Simulation summary

Crystal; Space group; Method; Remark; Result
two-layer ZrTiSe4; -; r2SCAN+rVV10; this method failed a lab check: work of separation; work of separation 0.312 J/m²
Sc3P(201) surface; Pnma; DFT-r2SCAN; -; work function 3.0 eV
cubic NaBr(100) grown on orthorhombic Sr2PdO3(001); -; r2SCAN+rVV10; -; "work of separation 0.593 J/m²; shortest distance across 2.40 Å; interface dipole 1.26 eV"
bcc K(100) contact to trirutile MgSb2O6(001); -; r2SCAN+rVV10 with HSE06 band edges; this method failed a lab check: a barrier's change between two metals on one substrate; "electron barrier -0.0881 eV; hole barrier 3.36 eV"
InAs0.375P0.625/Si0.125Ge0.75Sn0.125 heterojunction (substrate: In0.5Ga0.5As(110)); -; HSE06+SOC; this method failed a lab check: barrier for electrons; electron barrier from the first layer into the second -0.113 eV
PaN(100) surface; Fm-3m; DFT-r2SCAN; -; work function 2.4 eV
Pm-3m HfIr3(100) on F-43m InAs(100); -; r2SCAN+rVV10; -; "shortest distance across 2.42 Å; interface dipole -0.493 eV"
Pnma SrTa2O6(100) on Pnma CaSnO3(001); -; r2SCAN+rVV10; -; "work of separation 2.61 J/m²; shortest distance across 2.05 Å; interface dipole 0.317 eV"